Compound	System	Method	Remark	Result
WSi2(112) surface reaction SiH2I2* → SiH2I* + I* (tetragonal structure, Si-terminated slab, 5.6 at./nm² of preadsorbed I)	simulation cell of 1.24 nm² in the surface plane	optB88-vdW//rev-vdW-DF2	not checked against measurements; the surface itself rearranges; the layer rearranges into a higher form than its reference, and a lower one may exist; an adsorbed state may be short-lived; the layer has a lower arrangement that the search missed; may include a further rebuilding of the surface	ΔE_r (each adsorbed species calculated separately) 0.66 eV
dissociation of adsorbed H2O into adsorbed OH and H on Cl-precovered Mo(110) (5.3 Cl atoms per nm²)	simulation cell of 1.12 nm² in the surface plane	rev-vdW-DF2	not checked against measurements	ΔE_r (each adsorbed species calculated separately) -1.06 eV
reaction NiCp(NO)* → Ni(cyclo[CCHCHCHCH])(NO)* + H* on Al-terminated Ni2Al3(10-11)	-	r²SCAN+rVV10//rev-vdW-DF2	this method puts whole depositions too far uphill	ΔE_r (each adsorbed species calculated separately) -0.05 eV
surface reaction ZrHCl3* → ZrCl3* + H* on aluminum-terminated D023-ZrAl3(110)	-	rev-vdW-DF2	this method puts whole depositions too far uphill	ΔE_r (each adsorbed species calculated separately) 0.53 eV
Nb2O5 glass	reaction Nb-O + HBr → Nb-Br + H-O of one molecule with one Nb-O bond, a single typical 2.01 Å bond between the attacked Nb (bound to 5 O) and the leaving O (bound to 2 Nb, bond angle 141°)	r²SCAN+rVV10	this method missed its lab check on reaction energies; a learned potential made the glass; other bonds change too; the search is unsure in glasses with a metal; the molecule splits at another bond first; the attacked bond doesn't fully break	ΔE_rxn (vs. free molecule + empty glass, negative = favourable) -0.17 eV
reaction cyclo[CCHCHCHCH]* → CHCHCHCHC* on Al/Ru-terminated RuAl(110)	-	r²SCAN+rVV10//rev-vdW-DF2	not checked against measurements; the slab's lower magnetic state isn't used	ΔE_r (each adsorbed species calculated separately) -0.28 eV
reaction Al(N(CH3)2)(Cp)* → Al(N(CH3)2)* + (Cp)* on Al/Cu-terminated η2-CuAl(001) (axes b < c < a)	-	RPBE//rev-vdW-DF2	this method puts whole depositions too far uphill	ΔE_r (each adsorbed species calculated separately) -0.02 eV
TeO2 glass	reaction Te-O + HF → Te-F + H-O of one molecule with one Te-O bond, one scissile bond of 1.89 Å selected for a low-lying transition state, with 4 O around the target Te and 2 Te around the leaving O, whose other bond is at 107° to it	PBE0-D3(BJ) on r²SCAN+rVV10 geometries	the same calculation in r2SCAN+rVV10 missed its lab check on reaction energies; a learned potential made the glass	ΔE_rxn (vs. free molecule + empty glass, negative = favourable) -0.39 eV
In2O3 glass	reaction In-O + H2S → In-SH + H-O of one molecule with one In-O bond, lowest value found among bonds of this type	r²SCAN+rVV10	this method missed its lab check on reaction energies; a learned potential made the glass; the search is unsure in glasses with a metal; includes a lasting rearrangement of the glass	ΔE_rxn (vs. free molecule + empty glass, negative = favourable) 0.82 eV
reaction Ir(EtCp)(chd)* + O* → Ir(chd)* + cyclo[C(CH2CH3)(O)CHCHCHCH]* on Ir(100)	chd: 1,3-cyclohexadiene	RPBE//rev-vdW-DF2	this method puts whole depositions too far uphill; an adsorbed state has a lower form, perhaps behind a barrier	ΔE_r (each adsorbed species calculated separately) -2.74 eV
N loss from adsorbed MoN(PF3) to give Mo(PF3)* and N* on β-Mo2N(001) with Mo/N termination	-	RPBE//rev-vdW-DF2	this method puts whole depositions too far uphill; a ligand is bound by another atom than usual	ΔE_r (each adsorbed species calculated separately) 0.11 eV
surface reaction SiCl3F* → SiCl3* + F* over ZrSi2(021), Si-terminated, axes c < a < b	-	r²SCAN+rVV10//rev-vdW-DF2	not checked against measurements	ΔE_r (each adsorbed species calculated separately) -1.09 eV
bond-breaking step N2O* → NO* + nitrogen adatom on rhodium (111) with a preadsorbed CO density of 9.9 nm⁻²	simulation cell of 1.01 nm² in the surface plane	optB88-vdW//rev-vdW-DF2	not checked against measurements	ΔE_r (each adsorbed species calculated separately) -0.69 eV
GeO2 glass	reaction Ge-O + HBr → Ge-Br + H-O of one molecule with one Ge-O bond, lowest value found among bonds of this type	rev-vdW-DF2 on r²SCAN+rVV10 geometries	the same calculation in r2SCAN+rVV10 missed its lab check on reaction energies; a learned potential made the glass; the attacked bond doesn't fully break	ΔE_rxn (vs. free molecule + empty glass, negative = favourable) -1.05 eV
reaction Al(CH3)(Cp)* → Al(CH3)* + (Cp)* on Al/Cu-terminated θ-CuAl2(101)	-	optB88-vdW//rev-vdW-DF2	this method puts whole depositions too far uphill	ΔE_r (each adsorbed species calculated separately) 0.02 eV
CH3OH* dissociation into CH3* and OH* on Ru(0001) with 9.8 preadsorbed CO per nm²	simulation cell of 1.02 nm² in the surface plane	rev-vdW-DF2	not checked against measurements	ΔE_r (each adsorbed species calculated separately) -0.30 eV
amorphous Si3N4 with NH2 and NH surface densities of 4.3 and 4.3 nm⁻²	etch step (*N)2(*NH)Si(OH) + H2O(g) → (*N)(*NH)Si(OH)2 + *NH (H2O breaking the Si-N back bond (to *N)), Si site with initial bond lengths Si-O 1.64 Å and Si-N 1.71, 1.79, 1.86 Å, breaking the 1.86 Å bond, 1.16 nm² cell	HSE06-D3(BJ)//r²SCAN+rVV10	not checked against measurements; its edge-sharing tetrahedra may be unusually reactive; one patch of a glass that a learned potential made; one site of one small amorphous model; the surface is metastable, as it has a lower form	product energy relative to the separated reactants -1.85 eV
hydroxylated rutile SnO2(110) with terminal OH at 4.7 nm⁻² and bridging OH at 4.7 nm⁻²	reaction O-H* + O-SnCl3* → (O)2SnCl2* + HCl (later ligand exchange; following O-H* + SnCl4 → O-SnCl3* + HCl; the grafted Sn is bonded to one O and one OH of the surface), 1.29 nm² slab cell	rev-vdW-DF2//r²SCAN+rVV10	not checked against measurements; sensitive to the slab's thickness	reaction energy to the separated products 1.12 eV; reaction energy, final state = products on the surface before desorption 0.68 eV; desorption energy of the volatile product 0.44 eV
(100) LiF	ligand transfer F* + SiHCl(CH3)2 → Cl* + SiHF(CH3)2, which hands Cl to a top Li atom (originally bonded to 5 F), lateral cell area of 1.18 nm²	ωB97M-V//r²SCAN+rVV10	not checked against measurements; the product has a lower form	reaction energy at infinite separation of both reactants and products 1.54 eV; energy to desorb the gaseous product 1.07 eV
GeSe glass	reaction Ge-Se + H2 → Ge-H + H-Se of one molecule with one Ge-Se bond, 3-bond average, typical sites	r²SCAN on r²SCAN+rVV10 geometries	the same calculation in r2SCAN+rVV10 missed its lab check on reaction energies; a learned potential made the glass; many such bonds gave no path; at some sites the attacked bond doesn't fully break; at some sites it includes a lasting rearrangement of the glass	ΔE_rxn (vs. free molecule + empty glass, negative = favourable) 1.29 eV
amorphous InGaZnO4 with 6.9 OH per nm²	reaction O-H* + O-ZnEt* → (O)2Zn* + C2H6 (later ligand exchange; following O-H* + ZnEt2 → O-ZnEt* + C2H6; the grafted Zn is bonded to two O of the surface), 1.16 nm² cell	rev-vdW-DF2//r²SCAN+rVV10	not checked against measurements; one patch of a glass that a learned potential made	reaction energy including product desorption, at the best site found 0.62 eV
*SiI3N(CH3)2 → *SiI2N(CH3)2 + *I on the Si/Ti-terminated Ti5Si3(0001) facet	-	rev-vdW-DF2	not checked against measurements; the program warned about an electronic state	ΔE_r (each adsorbed species calculated separately) -3.91 eV
a-C:H network whose H atomic fraction is 36% (represented by C96H54)	reaction C-C + HBr → C-Br + H-C of one molecule with one C-C bond, at one 1.58 Å bond picked for a low transition state, with the attacked C bonded to 4 C, and the leaving C to 1 H and 2 C at angles of 110° and 125° to the bond	rev-vdW-DF2 on r²SCAN+rVV10 geometries	the same calculation in r2SCAN+rVV10 missed its lab check on reaction energies; the glass is a bond-switching model	ΔE_rxn (vs. free molecule + empty glass, negative = favourable) 0.24 eV
a-SiO2 with 4.1 OH/nm²	reaction O-H* + O-Sb(NMe2)2* → (O)2Sb(NMe2)* + HNMe2 (later ligand exchange; following O-H* + Sb(NMe2)3 → O-Sb(NMe2)2* + HNMe2; the grafted Sb is bonded to one O of the surface), 1.45 nm² slab cell	rev-vdW-DF2//r²SCAN+rVV10	not checked against measurements; may be largely strain; one patch of a glass that a learned potential made	reaction energy to the separated products 0.70 eV; reaction energy, final state = products on the surface before desorption -0.03 eV; desorption energy of the volatile product 0.73 eV